Calculated properties

DFT-HSE06 predicts that K3Ta2BiO9 (P-3m1) ((0001)-plane biaxial strain: +1.5%) has a calculated energy gap of 2.89 eV.